First-principles data

a twin boundary along (433) in the β phase of tin was studied in r²SCAN (remark: not checked against measurements), where its work of cleaving the perfect crystal on the boundary's planes equals 1.00 J/m².
Within harmonic transition-state theory on optB88-vdW//rev-vdW-DF2, the reaction Ru(C6H6)(chd)* → Ru(cyclo[CCHCHCHCHCH])(chd)* + H* on Ru(0001) precovered with 10.1 H per nm² (1.59 nm² cell, chd: 1,3-cyclohexadiene) (remark: the same calculation in rev-vdW-DF2 missed its lab check on clean surfaces' barriers; the search may have missed a lower arrangement of the layer; may be too fast, as any rise to the separated fragments isn't counted) is found to have a log10 of the forward rate constant in s⁻¹ (200 °C) of 6.7, a log10 of the forward rate constant in s⁻¹ (300 °C) of 7.8 and a log10 of the forward rate constant in s⁻¹ (400 °C) of 8.6.
A Ga atom (bonded to 5 O; 3.33 Å from the defect) at an O vacancy holding two H (charge +2; as one H on metal and a hydroxyl; the missing O was bonded to 3 Ga; nearest metals Ga at 1.8 Å, Ga at 1.8 Å, Ga at 2.6 Å, Ga at 3.1 Å and Ga at 3.5 Å) in Ga2O3 in the amorphous phase was studied in r²SCAN (remark: not checked against measurements; a learned potential made the glass; without the cell's charged background, about 0.2 eV higher per unit of positive charge; with the core hole its sign may differ), where its initial-state Ga 1s binding-energy shift (relative to its element's mean in the defect-free film) equals 0.36 eV and its initial-state Ga 1s binding-energy shift (relative to the same atom without the defect) equals 0.39 eV.
Within r2SCAN+rVV10, MnCp2 adsorbed on bare Cu(111) (coverage 1.14 per nm², intact) (remark: this method missed its lab check) is found to have an adsorption energy (negative if bound) of -0.82 eV.
An In atom (bonded to 6 O; 3.46 Å from the defect) at interstitial H (charge -1; as a hydroxyl; nearest metals Zn at 2.6 Å, In at 2.7 Å, In at 2.8 Å, Zn at 2.9 Å and In at 3.1 Å) in a-In-Zn-O (cation ratio In:Zn = 2:1) was studied in r²SCAN (remark: such values missed their lab check, which had only other elements; a learned potential made the glass; it may ionize in a larger cell; metals trap two of the electrons, and in HSE06 such forms are almost never as stable as charge +1), where its quadrupole coupling C_Q of ¹¹⁵In equals 232 MHz and its field-gradient asymmetry η equals 0.36.
cleavage of the CCl2–F bond in gas-phase CFCl2 was studied in ωB97M-V//ωB97X-D3(BJ) (remark: not checked against measurements), where its bond dissociation energy at 0 K equals 4.15 eV.
the Al-terminated Al3Ti(110) slab with Ga substituted at one Al site 4.0 Å below the surface was studied in rev-vdW-DF2, where its height of Ga above the clean surface's top atoms equals -3.96 Å, its displacement of Ga from the lattice site equals 0.01 Å, its distance from Ga to the nearest Ti equals 2.67 Å, its distance from Ga to the nearest Al equals 2.87 Å, its Bader charge of Ga equals -0.84 e and its largest displacement of a host atom equals 0.03 Å.
Within CCSD(T)//ωB97X-D3(BJ), gaseous AlH(OH)2 (name: hydridodihydroxoaluminium) (remark: not checked against measurements) is found to have a vertical ionization energy of 12.02 eV.
Within r2SCAN+rVV10, wurtzite GaN with Ca on 16.7% of the cation sites and Si on 16.7% of the cation sites ((0001) film at -2% biaxial strain, one quasi-random Ga32Ca8Si8N48 cell) (remark: not checked against measurements; functionals disagree widely) is found to have an electromechanical coupling kt² of 0.4 %.
O incorporated on the F sublattice (O_F) in calcium fluoride (Fm-3m) (charge-state-specific ground-state geometry) was studied in HSE06 (remark: not checked against measurements), where its relaxation volume (charge -1, Fermi level at the valence band top) equals 6.0 Å³, its relaxation volume (charge -1, Fermi level at the conduction band bottom) equals -6.2 Å³, its slope of the formation energy with tensile biaxial strain in the (001) plane (charge -1, Fermi level at the valence band top) equals -46 meV/% and its slope of the formation energy with tensile strain under uniaxial stress along [110] (charge -1, Fermi level at the valence band top) equals -12 meV/%.
the gas-phase reaction Ir(CH2CHCHCH2)Cp → Ir(CH2CHCHCH)Cp + H was studied in ωB97M-V//PBE0-D3(BJ) (remark: not checked against measurements), where its reaction enthalpy at 298 K equals 416.2 kJ/mol.
Within optB88-vdW//rev-vdW-DF2, cyclo[CH2CH2CHCHCH]* decomposition to adsorbed cyclopentadiene and adsorbed atomic hydrogen on Al-terminated Al3Ta(110) (remark: the same calculation in rev-vdW-DF2 missed its lab check) is found to have an activation barrier from the adsorbed reactant of 1.32 eV.
electron attachment to an isolated RuH2(PF3)2 molecule with dissociation into neutral RuH2(PF3) and the PF3⁻ anion was studied in B2GP-PLYP-D3(BJ)//ωB97X-D3(BJ) (remark: not checked against measurements), where its thermochemical threshold energy at 0 K equals 2.11 eV.
Tetrakis(dimethylamido)hafnium adsorbed on a full inhibitor layer of butanoic acid (bound by nPrCOOH + OH* → C4H7O2* + H2O; 3.4 per nm²) on a-SiO2 with an OH site density of 4.1 sites/nm² (lateral cell area: 1.45 nm²) was studied in HSE06-D3(BJ)//r2SCAN+rVV10 (remark: not checked against measurements; one patch of a glass that a learned potential made; the slab has a lower form), where its molecular adsorption energy (negative if bound) equals -0.84 eV.
Within ωB97M(2)//PBE0-D3(BJ), the gas-phase reaction SnH3Me → SnH3 + Me is found to have a bond dissociation enthalpy at 298 K of 293.4 kJ/mol.
near-interface H interstitial in the m-ZrO2(001)/a-SiO2 stack (within monoclinic ZrO2 at a distance of 4.7 Å from interface 1, attached to 1 O and 3 Zr in charge states +1 and -1, respectively) was studied in TASK (remark: one site in one model; a metastable level in HSE06; the H stays a proton, with its electrons on the stack's own atoms; the same calculation in HSE06 missed its lab check), where its transition level above valence band of monoclinic ZrO2 (+1/0) equals 4.64 eV and its transition level above valence band of monoclinic ZrO2 (0/-1) equals 2.38 eV.